First-principles data

PBEsol+DMFT gives a neutral O-site vacancy (next to 1 Co and 1 Ge) in åkermanite-type CoBa2Ge2O7 (supercell size: 24 atoms) a largest persistent d-electron local moment in the paramagnet of 2.881 μ_B and a largest instantaneous d-shell magnetic moment of 2.908 μ_B.
PBEsol+DMFT gives the (110) surface of TaPd2Zn (P4/mmm) (4.0 Å film) a largest persistent d-electron local moment in the paramagnet of 0.017 μ_B, a largest instantaneous d-shell magnetic moment of 0.666 μ_B and a QP mass enhancement of 1.011.
PBEsol+DMFT gives CoAu5In4 (Cm) a largest persistent d-electron local moment in the paramagnet of 0.559 μ_B, a largest instantaneous d-shell magnetic moment of 1.473 μ_B and a QP mass enhancement of 1.448.
PBEsol+DMFT predicts that an Al-on-Fe substitution (next to 2 Co, 4 Fe, 2 Ni and 4 Pt) in Ni3Pt4Co3Fe6 (Cmmm) (1-in-12 replacement) has a largest persistent d-electron local moment in the paramagnet of 2.561 μ_B and a largest instantaneous d-shell magnetic moment of 2.782 μ_B.